mBEEF run on Ga3NiLa (I4mm) finished: formation energy = -0.7 eV/atom
optB86b-vdW run on Bi2MgF8 (C2/m) finished: volume = 14 Å³/atom